Computed values

Calculations on the Er_Si defect in 4H-silicon carbide (P6₃mc) (4H polytype, quasi-cubic (k) Si site, charge +1, 2 unpaired electrons) with PBEsol (remark: rough, as its electronic state depends on the k-points; sensitive to a small gap between the defect's levels) yield a harmonic erbium–carbon stretch constant for the 3 closest carbon atoms of 10.0 eV/Å² and an Er–C stretching force constant for the 4th nearest C atom of 8.9 eV/Å².